Cs$_2$RbTaO$_8$ (I$\bar{4}$2m, #121), (001) plane strained biaxially by +1% by LDA -> strain energy 0.966 meV atom⁻¹, mean biaxial stress (tension positive) 0.907 GPa
SnGeSi$_4$O$_{12}$ (C2, #5), (001) plane strained biaxially by -2.4% by MS2 (remark: doubtful: it includes the strain energy of another functional's geometry) -> strain energy 3.821 meV atom⁻¹
Al$_2$AsP (P3m1, #156), ordered P3m1 structure with 33% unlike-atom pairs by r²SCAN (remark: doubtful: it includes the strain energy of another functional's geometry) -> total energy with respect to the P3m1 configuration with 17% unlike-atom pairs 0.033 meV atom⁻¹
HfTi2N3 (P-3m1), +1.6% biaxial strain in the (11-20) plane by r2SCAN+rVV10 -> mean density of states in a window of roughly ±0.2 eV centred on E$_F$ 0.357 states/eV per atom
SnGe$_2$Se$_3$ (P4/mmm, #123) by r²SCAN -> V/N 24.0 Å3/atom
W2Ru2GeSi7 (Pm) by GGA-PBE -> formation energy from the elements -0.26 eV per atom
Ge$_2$ZrHfO$_6$ (P4/mmm, #123) by GGA-PBEsol (remark: doubtful) -> directional harmonic mean hole mass ⟨1/m$_h$*⟩⁻¹ 1.599 m₀
Cs$_4$HgCdTe$_2$ (R$\bar{3}$m, #166), (0001) plane strained biaxially by +1% by GGA-PBE (remark: doubtful) -> directional harmonic mean hole mass ⟨1/m$_h$*⟩⁻¹ 0.897 m₀
SnGe$_2$O$_6$ (C222, #21) by GGA-PBEsol (remark: doubtful) -> directional harmonic mean hole mass ⟨1/m$_h$*⟩⁻¹ 3.613 m₀
Sc$_2$InGaO$_6$ (R3, #146), (0001) plane strained biaxially by +1.5% by GGA-PBEsol -> strain energy 5.260 meV atom⁻¹, mean biaxial stress (tension positive) 5.113 GPa
Nb$_5$MoC$_3$B$_3$ (P3m1, #156) by PW91 -> mean density of states in a window of roughly ±0.4 eV centred on E$_F$ 0.441 states/eV per atom
Ag3Sn (Pm-3m) by GGA-PBE -> B$_0$ 78 GPa